Simulation summary

| compound | symmetry | method | remark | energy of mixing from Sr2Si3 and Ba2Si3 in the Cmcm structure [meV/atom] |
|---|---|---|---|---|
| ordered Ba$_{1.5}$Sr$_{0.5}$Si$_3$ | Amm2 | HSE06 hybrid DFT | doubtful: it includes the strain energy of another functional's geometry | -1.252 |
| ordered Ba$_{0.5}$Sr$_{1.5}$Si$_3$ | Amm2 | DFT-LDA | doubtful: it includes the strain energy of another functional's geometry | -1.193 |